HSE06 gives Al substituting for Sb (site 1 of 2) in Ca8BiSb5 in I-4 (1 in 10) a density of states within about 0.4 eV of the Fermi level of 0.196 states/eV per atom.
r2SCAN+SOC predicts that a neutral vacant Pt site in cubic MgPt3 in Pm-3m, No. 221 (32-atom cell) has a density of states within about 0.4 eV of the Fermi level of 0.741 states/eV per atom.
PBEsol predicts that rhombohedral V3Co2Ga2 in R-3m, No. 166 has a density of states within about 0.4 eV of the Fermi level of 0.993 states/eV per atom, a spin polarisation near the Fermi level of 15.98 % and a largest spin moment on one atom of 0.661 μB.
r2SCAN gives substitutional O on the N site (site 3 of 6) in monoclinic In2Al2N3Sb in Pm, No. 6 (1 in 12) a density of states within about 0.4 eV of the Fermi level of 0.114 states/eV per atom.
r2SCAN+SOC predicts that substitutional Lu on the Ti site (11-fold site) in hexagonal Ti2Sn in P63/mmc, No. 194 (25% Lu) has a density of states within about 0.4 eV of the Fermi level of 0.906 states/eV per atom.
BEEF-vdW predicts that hexagonal Ni6CoPt in P-6m2, No. 187 has a density of states within about 0.4 eV of the Fermi level of 1.547 states/eV per atom, a spin polarisation near the Fermi level of -71.59 %, a largest spin moment on one atom of 1.895 μB and an energy of mixing from Ni3Pt and Ni3Co in the P63/mmc structure of 13.21 meV/atom.
HSE06 predicts that Si substituting for Ge (8-fold site) in CaZn4Ge3 in P4/mmm (1 in 12) has a density of states within about 0.4 eV of the Fermi level of 0.145 states/eV per atom.
HSE06+D3(BJ) predicts that substitutional Sb on the S site in trigonal TaSnS2Se2 in P-3m1, No. 164 (1 in 8) has a density of states within about 0.4 eV of the Fermi level of 0.271 states/eV per atom.
HSE06 predicts that trigonal LaPdCd in P31m, No. 157 has a density of states within about 0.4 eV of the Fermi level of 0.591 states/eV per atom.
r2SCAN gives a neutral C interstitial in LaCoC in P42/mmc (24-atom cell) a density of states within about 0.4 eV of the Fermi level of 0.561 states/eV per atom.
r2SCAN+rVV10 predicts that substitutional Ir on the Al site (next to 9 Al and 3 Mn) in rhombohedral Mn5Al8 (1 in 16) has a density of states within about 0.4 eV of the Fermi level of 0.407 states/eV per atom, a spin polarisation near the Fermi level of -29.40 %, a net spin moment of the cell of 29.96 μB and a largest spin moment on one atom of 3.421 μB.
BEEF-vdW predicts that trigonal HfTa3Nb2N6 in P3m1, No. 156 has a density of states within about 0.4 eV of the Fermi level of 0.222 states/eV per atom.
HSE06 predicts that a neutral vacant Y site (site 2 of 2) in monoclinic Y3Ni7Ge4 in C2/m, No. 12 (28-atom cell) has a density of states within about 0.4 eV of the Fermi level of 0.460 states/eV per atom.
HISS predicts that a neutral Rh vacancy in Mg6RhAg in I4/mmm (72-atom cell) has a density of states within about 0.4 eV of the Fermi level of 0.285 states/eV per atom.
r2SCAN+SOC predicts that substitutional Si on the Ga site (site 3 of 4) in rhombohedral Ga4AlPSb4 in R3m, No. 160 (1 in 12) has a density of states within about 0.4 eV of the Fermi level of 0.179 states/eV per atom.
LDA predicts that Ag substituting for Pt in Pt2CuIn4 in R-3m (1 in 8) has a density of states within about 0.4 eV of the Fermi level of 0.434 states/eV per atom.
HSE06 gives a Re substitutional in diamond cubic Sn (1 in 32) (remark: doubtful) a density of states within about 0.4 eV of the Fermi level of 0.203 states/eV per atom.
MGGAC gives tetragonal BeNi2Si in P4/mmm, No. 123 a density of states within about 0.4 eV of the Fermi level of 0.426 states/eV per atom.
r2SCAN gives Ru2Rh in P-3m1 a density of states within about 0.4 eV of the Fermi level of 0.994 states/eV per atom.
r2SCAN gives Sn substituting for Sb in NiAs-type CoSb in P63/mmc (1 in 16) a density of states within about 0.4 eV of the Fermi level of 0.669 states/eV per atom.
HISS predicts that substitutional Te on the Co site in delafossite PtCoO2 (1 in 7) (remark: doubtful: the average over energy may be far from the value at the Fermi level itself, and can even change the other way) has a density of states within about 0.4 eV of the Fermi level of 0.140 states/eV per atom.
optB88-vdW gives rhombohedral La2Rh3Zn in R-3m, No. 166 a density of states within about 0.4 eV of the Fermi level of 0.465 states/eV per atom.
r2SCAN gives substitutional Fe on the Al site (next to 8 Al, 2 Nb and 2 Ta) in orthorhombic TaNbMoAl9 in Fmm2, No. 42 (1 in 27) a density of states within about 0.4 eV of the Fermi level of 0.209 states/eV per atom, a spin polarisation near the Fermi level of -34.09 %, a net spin moment of the cell of 2.684 μB and a largest spin moment on one atom of 2.554 μB.
SOGGA gives neutral Ni on the Rh site in rhombohedral Ba2RhNi in R3m, No. 160 (28-atom cell) a density of states within about 0.4 eV of the Fermi level of 0.981 states/eV per atom, a net spin moment of the cell of 0.031 μB and a largest spin moment on one atom of 0.001 μB.